According to HSE06, the As-Sb pair (As_{Si}–Sb_{Si}) in zinc-blende Si0.5Ge0.5 (an ordered alloy) (remark: shallow levels aren't counted) has a highest charge state in which the defect is stable of 2 e and a lowest stable charge state q_min of 1 e.
At the r2SCAN level, a (100) slab of NiPt5 (P4/mmm, #123) (terminated by a half-occupied layer of Pt, with NiPt2 beneath) shows a surface energy γ of 2.00 J/m².
According to r2SCAN with HSE06 band edges, a N substitutional on O (N_{O}) in ordered Mg0.8Zn0.2O (C2/m, #12) (site 4i at 0.4 0 0.1) has a PL FWHM (300 K, electron capture, initial charge 0) of 0.69 eV.
At the r2SCAN level, a (110) slab of Pb2O(SO4) (C2/m, #12) (Pb-terminated, with O beneath) shows a surface relaxation Δz of the outer Pb atoms (relative to the slab center, outward positive) of -0.46 angstrom.
At the r2SCAN with HSE06 band edges level, N on O's site in Li8Nb2O9 (P-1) (site 2i at 0.1 0.38 0.66) (remark: further charges may be stable) shows a no. of unpaired electrons for defect charge +3 of 2, a no. of unpaired electrons for defect charge +2 of 1, a no. of unpaired electrons for defect charge 0 of 1 and a no. of unpaired electrons for defect charge -1 of 0.00.
According to r2SCAN+rVV10, a (101) slab of C3H8Cl5N2NaO2Os (P-1, #2) (H-terminated, with O beneath) has a mean in-plane tensile surface stress of 0.0 N/m.
According to r2SCAN, a (10-11) slab of SrAg2Al3 (P6/mmm, #191) (Ag-terminated, with Al beneath and, on the other side, SrAl2-terminated, with Ag beneath) has a mean surface energy γ of 1.13 J/m² and an isotropic part of the mean tensile surface stress of 1.2 N/m.
According to HSE06, a (100) slab of Hg2CdS3 (Cmc21, #36) (HgS-terminated, with CdS beneath, from the bulk band edges) has an EA of 4.59 eV.